Simulation summary

cubic In$_2$O$_3$, iron in an interstitial position, +2 charge state with 4 unpaired e⁻ / PBEsol (remark: rough, as an atom is too loosely held to be harmonic) / Fe–O bond-stretching stiffness for each of the 3 O atoms closest to Fe 8.4 eV/Å² / Fe–In stretching force constant for the nearest In atom 7.6 eV/Å²
tetragonal rutile O$_2$Sn, iron-for-tin substitution, +1 charge state with 3 unpaired e⁻ / PBEsol (remark: sensitive to a small gap between the defect's levels) / Fe–O bond-stretching stiffness for each of the 4 O atoms closest to Fe 4.0 eV/Å² / Fe–O stretching force constant for the 5th to 6th nearest O atoms 2.0 eV/Å²